Calculated properties

Crystal & Symmetry & System & Theory & Remark & Result \\
\hline
manganese–lead neutral-atom pair in isolation & - & lowest electronic state found, spin-unrestricted & scalar-relativistic r²SCAN & - & N↑ − N↓ at 0.35 Å separation 1; N↑ − N↓ at 0.4 Å separation 1; N↑ − N↓ at 0.45 Å separation 1; N↑ − N↓ at 0.5 Å separation 1; N↑ − N↓ at 0.6 Å separation 1; N↑ − N↓ at 0.7 Å separation 1 \\
an isolated pair of neutral As and Zr atoms & - & lowest electronic state found, spin-unrestricted & scalar-relativistic r²SCAN & - & N↑ − N↓ at 2.2 Å separation 1 \\
Si(111), with one H on each top Si atom & - & etch step (*Si)SiH3 + H2O(g) → *SiH + SiH3(OH)(g) (H2O breaking the last Si-Si back bond), 1.15 nm² cell & rev-vdW-DF2//r²SCAN+rVV10 & not checked against measurements & energy of adsorption before the reaction step (negative if bound) -0.12 eV; reaction energy from the separated reactants to the separated products -0.41 eV; reaction energy to the adsorbed products, referenced to the separated reactants, excluding desorption -0.60 eV; product desorption energy 0.19 eV \\
Cu & Fm-3m & pair of boron and carbon interstitials, 108-site supercell & r2SCAN meta-GGA & not checked against measurements; the lone B has another site of nearly the same energy & binding energy E$_b$ in the most energetically favorable arrangement identified (positive values indicate attraction) 0.306 eV \\
gaseous FeI(CO) & - & name: carbonyliodoiron & ωB97M-V//ωB97X-D3(BJ) & - & 2S+1 (ground state) 4 \\
oxygen vacancy (V_O) close to the interface between amorphous HfO$_2$ and amorphous InGaZnO$_4$ & - & 0.0 Å into the amorphous HfO2 from interface 1, at a site bonded to 2 Hf + 1 In + 1 Zn & HISS & one site in one model; one charge is only metastable; includes a wider rearrangement of the stack; not converged with the cell's size; a lower structure may be missing; the same calculation in HSE06 missed its lab check & (+2/+1) charge transition level above the a-InGaZnO$_4$ VBM 4.88 eV; (+2/0) charge transition level above the a-InGaZnO$_4$ VBM 4.09 eV \\
amorphous In-Ga-Zn oxide (In:Ga:Zn = 3:1:2) & - & Ga atom (bonded to 5 O; to 4 O without the defect; 3.03 Å from the defect) at an O vacancy holding two H (charge 0; as two H on metals; the missing O was bonded to 2 In, 1 Ga and 1 Zn; nearest metals In at 2.1 Å, In at 2.1 Å, Ga at 2.3 Å, Zn at 2.8 Å and Ga at 3.3 Å) & LAK on r²SCAN geometries & such values missed their lab check; a learned potential made the glass; includes a lasting rearrangement of the glass & gallium-71 quadrupolar coupling C_Q 22.6 MHz \\
pristine GaN(10-10) & - & ordered monolayer of the thiol C18H38S (R-SH → RS* + H*, R = octadecyl, H* on a surface anion), 4.06 molecules per nm², 2 per cell & rev-vdW-DF2 & - & count of tail torsion angles in the gauche state 0 per cell; mean molecule–substrate bond count 1.5 per molecule; bond length ⟨r(S_mol–Ga_surf)⟩ 2.42 Å \\
polar Pca2₁ ZrO$_2$ containing Al on 18.8% of cation sites together with compensating O-site vacancies on 4.69% of O sites & - & stress-free, one quasi-random Zr26Al6O61 cell & DFT (PBEsol) & the polar phase is strongly distorted & average clamped static dielectric constant 28.4; long-axis (a) static dielectric constant, strain-clamped 21.3; static dielectric constant along b at fixed strain 28.5; static relative permittivity ε$_r$ along the polar c-axis at constant strain 35.5 \\
amorphous InGaZnO_x (In/Ga/Zn molar ratio 2/2/1) & - & O atom (bonded to 2 In and 1 Ga; 3.36 Å from the defect) at interstitial H (charge +1; as a hydroxyl; nearest metals In at 2.3 Å, Ga at 2.6 Å, In at 2.6 Å, In at 2.7 Å and Ga at 2.9 Å) & r2SCAN meta-GGA & not checked against measurements; a learned potential made the glass; without the cell's charged background, about 0.2 eV higher per unit of positive charge; with the core hole its sign may differ & initial-state contribution to the O 1s binding energy shift from the average over O atoms in the defect-free film -0.39 eV; initial-state chemical shift of the O 1s XPS binding energy from the same atom's defect-free value -0.44 eV \\
manganese at the Σ9 (114)[1-10] symmetric tilt grain boundary in fcc iridium & - & one solute atom per 1.25 nm² & r2SCAN meta-GGA & only its sign was checked against measurements; the parted cell's thin grains changed as it relaxed & ΔW$_{sep}$ per solute atom (Rice-Wang), as-cleaved solute site, negative for embrittlement 0.13 eV; change in the Griffith work of interfacial separation due to the solute (solute left at the site where cleavage finds it) 0.02 J/m² \\
Mo & Im-3m & step along [001] on the (110) surface, unreconstructed, one layer high, from the vicinal (320) surface with terraces 11.1 Å wide & RPBE on rescaled PBEsol geometries & the same calculation in r2SCAN+rVV10 missed its lab check & step formation energy E$_{step}$ per unit cell along the step 600 meV; formation energy per unit length of step edge 189.0 meV/Å \\